First-principles data

Calculations on the V_Ga–O_As center in AsGa (charge -1, spin 1/2, about Cs symmetry, nucleus: As with 3 Ga at 2.43 to 2.47 Å, with the most spin, mean of 2 alike) with PBEsol on HSE06 geometries (remark: the isotropic part lacks core polarization; in a test radical the isotropic part was over 25% off the all-electron value) yield a ⁷⁵As isotropic hyperfine coupling constant a_iso of 284 MHz and a ⁷⁵As anisotropic hyperfine constant b (A∥ = a + 2b) of 61.8 MHz.